compound & symmetry & system & functional & remark & result & observed \\
\hline
Ni & - & (0001) film, about 12 Å thick & GGA-PBEsol & - & work function 5.23 eV & - \\
(110) B2 AlNi surface & Pm$\bar{3}$m & 6.1 Å thick & GGA-PBE & - & average nearest-neighbor distance 2.464 angstrom; distance between the top and bottom atomic planes of the slab 4.237 angstrom; minimum nearest-neighbour distance 2.419 angstrom & - \\
(11$\bar{2}$0) trigonal ordered In$_{0.5}$Al$_{0.5}$Sb surface & P3m1 & 6.7 Å thick & rSCAN & doubtful: it includes the strain energy of another functional's geometry & surface energy 0.48 J m⁻² & - \\
(11$\bar{2}$0) trigonal Al$_3$CuNi surface & P$\bar{3}$m1 & 4.1 Å thick & GGA-PBEsol & - & work function 4.64 eV & - \\
21R-CSi & - & substitutional nitrogen impurity at the carbon site (site 6 of 7), 14.3% N substitution & GGA-PBEsol & - & lattice constant a 3.078 angstrom; cell length c 52.33 angstrom; avg. dopant–NN distance (4 neighbors) 1.871 angstrom; relative change in mean atomic volume -1.030 % & - \\
trigonal AsGaInP & P3m1 & neutral indium-on-gallium antisite defect (next to 1 As and 3 P), 32-atom supercell, elemental reference states & PET-OMat-S (machine-learned potential) & - & formation enthalpy 0.12 eV & - \\
rhombohedral AlAs$_6$Ga$_5$ & R3 & neutral arsenic-site vacancy (site 4 of 4), supercell of 48 atoms & HSE06+D3(BJ) & doubtful: the step to a band edge, which was taken from another method's bands, may not hold here & calculated max. energy gap near E$_F$ 1.206 eV; calculated energy gap between occupied and unoccupied states 0.000 eV & - \\
NbSn2Se6 & C2/m & sheet, 2 layers & GGA-PBE & - & work function 5.38 eV & - \\
(11$\bar{2}$0) trigonal ordered In$_{0.5}$Ga$_{0.5}$Sb surface & P3m1 & 6.7 Å thick & GGA-PBE & - & E$_{vac}$ − E$_{VBM}$ 4.75 eV & - \\
tetragonal HfO$_2$ & - & - & GGA-PBE & doubtful: it includes the strain energy of another functional's geometry & heat of formation -3.40 eV atom⁻¹ & HfO2 (monoclinic, P21/c): formation enthalpy = -1144.7 kJ/mol (298 K) \\
filled skutterudite Fe$_4$Sb$_{12}$Sr & - & - & r²SCAN & doubtful & average DOS within approximately ±0.4 eV of the Fermi level 0.372 states/eV per atom; spin polarization around the Fermi energy -80.78 % & - \\
NbP$_3$Ta$_2$ & - & (10$\bar{1}$0)-cut slab, t$_{film}$ ≈ 10 Å, surface ∥ parent {11-20}_hex, Mo replacing the outermost Ta & GGA-PBEsol & - & average DOS within approximately ±0.2 eV of the Fermi level 0.590 states/eV per atom & - \\
cubic ordered AlAs$_{0.75}$P$_{0.25}$ & P$\bar{4}$3m & - & GGA-PBEsol & doubtful: it includes the strain energy of another functional's geometry & AlAs–AlP mixing energy (F$\bar{4}$3m endmembers as reference) 4.763 meV/atom & - \\
hexagonal Cl$_3$Zr & P6$_3$/mcm & substitutional tantalum impurity at the zirconium site, on 1 of 6 sublattice sites & PBE+D3(BJ) & doubtful & average DOS within approximately ±0.4 eV of the Fermi level 0.399 states/eV per atom & - \\
(0001) rhombohedral Sb surface & - & 14.7 Å thick & GGA-PBEsol & - & average nearest-neighbor distance 2.924 angstrom; distance between the top and bottom atomic planes of the slab 12.64 angstrom; minimum nearest-neighbour distance 2.923 angstrom & - \\
monoclinic CoLi$_2$O$_4$Ti & C2/m & - & GGA-PBE & without LO-TO splitting & highest optical phonon frequency at Γ 581 1/cm & - \\
monoclinic Al$_2$Ga$_2$NP$_3$ & Cm & - & PBE0@PBE & - & calculated E$_{gap}$ 2.42 eV & - \\
TaNbP4 & Cm & (010) surface, 9.9 Å film & GGA-PBE & - & calculated E$_{gap}$ 0.00 eV & - \\
CsICl2 & R-3m & (10-10) surface, 7.2 Å film & GGA-PBEsol & - & calculated E$_{gap}$ 2.14 eV & - \\
(001) B1 InN surface & - & 11.6 Å thick & GGA-PBE & doubtful: it includes the strain energy of another functional's geometry & surface energy 0.67 J m⁻² & - \\
Nb6CN2 & P-3m1 & neutral N vacancy, 36-atom cell, from the pure elements & GGA-PBE & doubtful: it includes the strain energy of another functional's geometry & formation enthalpy 3.03 eV & - \\
monoclinic ordered Sn$_{0.5}$Ge$_{0.5}$F$_2$ & P2$_1$ & - & rVV10 & - & lattice constant a 5.336 angstrom; b 4.604 angstrom; cell length c 8.041 angstrom; crystal density 4.494 g/cm³; average nearest-neighbor distance 2.031 angstrom; lattice angle β of the conventional cell 90.22 deg & - \\
1T-Se$_2$Ti & - & neutral selenium interstitial, supercell of 27 atoms & PBE+D3(BJ) & - & maximum host-atom displacement Δr$_{max}$ 0.380 angstrom & - \\
(100) tetragonal NaPZn surface & P4/nmm & 12.0 Å thick & HSEsol & - & electron affinity (EA) 2.69 eV & - \\
trigonal AsBrV & P3m1 & two-dimensional (2D) nanosheet, 1-layer slab & MS2 & - & net spin moment 0.33 μB/atom & - \\
trigonal Al$_2$GaN$_3$ & P3m1 & - & r²SCAN & - & lattice constant a 3.131 angstrom; cell length c 15.17 angstrom & - \\
rhombohedral AlZn & R$\bar{3}$m & neutral aluminum-on-zinc antisite defect, supercell of 50 atoms & GGA-PBE & doubtful: the k-mesh, or the interpolation on it, may be too coarse & average DOS within approximately ±0.4 eV of the Fermi level 0.318 states/eV per atom & - \\
rhombohedral ordered Hf$_{0.8}$Zr$_{0.2}$C & R$\bar{3}$m & neutral zirconium-on-hafnium antisite defect (site 2 of 2), supercell of 30 atoms & SCAN & - & average DOS within approximately ±0.4 eV of the Fermi level 0.129 states/eV per atom & - \\
monoclinic Mg$_5$PbS$_2$Se$_4$ & Cm & - & PET-OMat-S+D3(BJ) (machine-learned potential) & - & heat of formation -1.13 eV atom⁻¹ & - \\
(010) α-Bi$_2$O$_3$ surface & P2$_1$/c & 16.2 Å thick & PBE+D4 & - & calculated minimum vertical band gap 2.353 eV & bulk Bi2O3 (β, tetragonal, P-421c): band gap = 2.58 eV \\
zinc-blende Si$_{0.5}$Ge$_{0.5}$ & - & - & GGA-PBE & - & lattice constant a 5.600 angstrom; crystal density 3.810 g/cm³; average nearest-neighbor distance 2.425 angstrom; Si–neighbour distance averaged over the 4 closest atoms 2.425 angstrom & - \\
Cd3ZnCl8 & C2/m & sheet, 2 layers & PBE+D3(BJ) & - & electron affinity (EA) 4.11 eV & - \\